DFT results

| crystal | case | method | remark | result |
|---|---|---|---|---|
| atomic N adsorbed on bare monoclinic ZrO2(001) | 0.93/nm² coverage | r2SCAN+rVV10 | distant slab atoms move, so it may depend on the cell's size; the surface is metastable, as it has a lower form; a bond of the surface opens | Q_Bader(adsorbate), net -0.50 e; vacuum level shift upon adsorption 0.14 eV; adsorbate magnetic moment, Hirshfeld spin analysis, magnitude 0.59 μ_B |
| Ir(CH2CHCH)(CO)3 on Ir(100) | - | rev-vdW-DF2 | - | adsorbate net charge from Bader charge analysis -0.38 e; ΔΦ (after minus before adsorption) at one adsorbate per 1.86 nm² -0.06 eV; highest harmonic wavenumber of the adsorbate 3023 cm⁻¹ |
| AlCl3 on Al/Sc-terminated Al3Sc(111) with 4.3 preadsorbed N(CH3)2 per nm² | A = 1.16 nm² | rev-vdW-DF2 | the layer rearranges into a higher form than its reference, and a lower one may exist | adsorbate net charge from Bader charge analysis -0.06 e; change in surface work function after adsorption 0.85 eV; highest harmonic wavenumber of the adsorbate 514 cm⁻¹ |
| SiCl on Rh(100) | - | rev-vdW-DF2 | - | adsorbate net charge from Bader charge analysis 0.59 e; ΔΦ (after minus before adsorption) at one adsorbate per 1.16 nm² 0.18 eV; highest harmonic wavenumber of the adsorbate 556 cm⁻¹ |
| adsorbed SiCl2N(CH3)2 on Ni–Si-terminated NiSi(010) (lattice constants ordered b < a < c) | - | rev-vdW-DF2 | - | adsorbate net charge from Bader charge analysis -0.33 e; ΔΦ (after minus before adsorption) at one adsorbate per 1.16 nm² -0.33 eV; highest harmonic wavenumber of the adsorbate 3030 cm⁻¹ |
| HCO adsorbed on the Ru(10-15) surface precovered with 8.9 × 10^14 O atoms/cm² | A = 1.35 nm² | rev-vdW-DF2 | the layer rearranges into a higher form than its reference, and a lower one may exist; the search may have missed a lower arrangement of the layer | adsorbate net charge from Bader charge analysis -0.24 e; change in surface work function after adsorption -0.02 eV; highest harmonic wavenumber of the adsorbate 2865 cm⁻¹ |
| Al(CH3CH(CH2)CH3)(hfac) adsorbed on Al/Cu-terminated θ-CuAl2(101) | hfac: hexafluoroacetylacetonate | rev-vdW-DF2 | - | adsorbate net charge from Bader charge analysis -1.17 e; ΔΦ (after minus before adsorption) at one adsorbate per 1.88 nm² 0.06 eV; highest harmonic wavenumber of the adsorbate 3099 cm⁻¹ |
| aniline adsorbed on bare tetragonal SrTiO3(001), TiO2-ended | molecular adsorption, coverage 0.83 nm⁻² | r2SCAN+rVV10 | the real surface's reconstruction is left out | Q_Bader(adsorbate), net 0.10 e; vacuum level shift upon adsorption -0.72 eV |
| B2H6 adsorbed on fluorinated bixbyite Y2O3(111) with 3.1 bridging F per nm² | molecular adsorption, coverage 0.52 nm⁻² | r2SCAN+rVV10 | at best metastable, as a reacted form is lower in r2SCAN+rVV10 | Q_Bader(adsorbate), net -0.02 e; vacuum level shift upon adsorption -0.09 eV |
| Zr(CH3O)(MeCp)2(CH2) adsorbed on Si-terminated ZrSi2(021) (axes c < a < b) | - | rev-vdW-DF2 | - | adsorbate net charge from Bader charge analysis -0.68 e; ΔΦ (after minus before adsorption) at one adsorbate per 1.53 nm² -1.06 eV; highest harmonic wavenumber of the adsorbate 3145 cm⁻¹ |
| SiH2Cl2 adsorbed on bare Si(111), with adatoms and rest atoms (2×2) | coverage 0.65 per nm², intact | r2SCAN+rVV10 | at best metastable, as a reacted form is lower in r2SCAN+rVV10 | Q_Bader(adsorbate), net -0.05 e; vacuum level shift upon adsorption -0.11 eV |
| cyclo-CH(SiI)CHCHCHCH/CoSi2(110) (Co/Si termination) | - | rev-vdW-DF2 | - | adsorbate net charge from Bader charge analysis -1.05 e; ΔΦ (after minus before adsorption) at one adsorbate per 1.21 nm² -0.40 eV; highest harmonic wavenumber of the adsorbate 3092 cm⁻¹ |